Calculated properties

formula & symmetry & theory & remark & result & experimental value \\
\hline
copper indium selenide (CuInSe$_{2}$) & I$\bar{4}$2m & PBEsol & - & mean electronic relative permittivity 7.915; long-wavelength refractive index (mean over directions) 2.813 & CuInSe2 (I-42d): electronic permittivity 8.1 (high frequency); CuInSe2 (chalcopyrite, I-42d): refractive index 2.7 \\
Y$_{2}$C$_{3}$N$_{6}$ & C2/m & r2SCAN & - & mean electronic relative permittivity 4.204; long-wavelength refractive index (mean over directions) 2.050 & - \\
LiBrF4 & I-4 & AM05 & - & mean electronic relative permittivity 2.153; long-wavelength refractive index (mean over directions) 1.467 & - \\
NaLiAg$_{4}$Cl$_{6}$ & Cmmm & PBEsol & - & mean electronic relative permittivity 4.493; long-wavelength refractive index (mean over directions) 2.120 & - \\
Cs$_{2}$HfBr$_{2}$Cl$_{3}$I & Fmm2 & PBEsol & - & mean electronic relative permittivity 3.348; long-wavelength refractive index (mean over directions) 1.830 & - \\
Rb$_{2}$ZrBr$_{5}$Cl & I4mm & PBEsol & - & mean electronic relative permittivity 3.563; long-wavelength refractive index (mean over directions) 1.888; birefringence (extraordinary less ordinary index) -0.034 & - \\
Ca$_{2}$ZnNAs & P2$_{1}$/m & N12 & doubtful & mean electronic relative permittivity 10.48; long-wavelength refractive index (mean over directions) 3.237 & - \\
RbLaTl2Br6 & No. 146 & PBEsol & - & mean electronic relative permittivity 3.493; long-wavelength refractive index (mean over directions) 1.869 & - \\